HSEsol gives a (010)-cut slab of Ni3Pt3Co (~7 Å thick, indexed on the ordered crystal's axes, outermost Pt replaced by Ru) a net moment of 1.00 μB per atom.
rVV10 gives V2MgCl6 [C2/m] (remark: not the ground state) a net moment of 0.67 μB per atom.
HISS gives NbVO4(001) surface [I4_1/a] (7.6 Å thick layer) a net moment of 0.33 μB per atom.
GGA-PBEsol gives Pt5Fe(10-10) surface [P-62m] (12.4 Å thick layer) a net moment of 0.78 μB per atom.
GGA-PBEsol predicts that Ni4PdPt3(110) surface [P4mm] (9.5 Å thick layer) has a net moment of 0.53 μB per atom.
r²SCAN predicts that AlVO3(100) surface [P2_1/m] (9.8 Å thick layer) (remark: not the ground state) has a net moment of 0.40 μB per atom.
GGA-PBEsol predicts that the (001) surface of CeTiGe [P4/nmm] (15.5 Å film) has a net moment of 0.07 μB per atom.
WC predicts that the (100) surface of CoPt2Cu4 [Immm] (6.7 Å film) has a net moment of 0.30 μB per atom.
TM predicts that a nanosheet of Mn2TiS6 [C2/m] (1-layer slab) has a net moment of 0.66 μB per atom.
HSE06 predicts that Ni5Co4(100) surface [I4/mmm] (11.0 Å thick layer) has a net moment of 1.33 μB per atom.
GGA-PBEsol predicts that GaRuMnTa(110) surface [F-43m] (4.3 Å thick layer) has a net moment of 0.58 μB per atom.
OFR2 gives AlCo2 [I4/mcm] a net moment of 0.86 μB per atom.
r²SCAN predicts that Ni3PdCo4(010) surface [C2/m] (3.8 Å thick layer) has a net moment of 1.38 μB per atom.
r²SCAN gives Ti2Co3Pt3 [R-3m] (remark: doubtful) a net moment of 0.34 μB per atom.
r²SCAN predicts that Mn2PbO6(11-20) surface [P-31m] (9.8 Å thick layer) (remark: not the ground state) has a net moment of 0.56 μB per atom.
MS-PBEl predicts that Au3TiMg2(101) surface [P4/mmm] (12.0 Å thick layer) has a net moment of 0.19 μB per atom.
r²SCAN predicts that TiCrSiN(11-20) surface [R3m] (7.2 Å thick layer) has a net moment of 0.70 μB per atom.
GGA-PBEsol predicts that FeMn2Ge(110) surface [F-43m] (6.0 Å thick layer) (remark: doubtful) has a net moment of 0.95 μB per atom.
HSEsol predicts that a (11-20)-cut slab of Ni2Pt7 (slab thickness ca. 7 Å, Miller indices {211} referred to the underlying cubic lattice) has a net moment of 0.52 μB per atom.
GGA-PBEsol gives the (0001) surface of DyOF [R-3m] (12.6 Å film) a net moment of 1.67 μB per atom.
GGA-PBEsol gives Co5Fe(10-10) surface [P-3m1] (6.8 Å thick layer) (remark: doubtful: the cells may differ in a second way, such as a distortion that only some of them made, so their differences needn't come from the stated change) a net moment of 1.78 μB per atom.
r2SCAN+rVV10 gives Cu4Co3(11-20) surface [R3m] (6.2 Å thick layer) a net moment of 0.82 μB per atom.
r²SCAN predicts that the (100) surface of Co3Ni [Pmmn] (6.0 Å film) has a net moment of 1.54 μB per atom.
r²SCAN gives Cu2Ni3Co(110) surface [P4mm] (5.2 Å thick layer) a net moment of 0.70 μB per atom.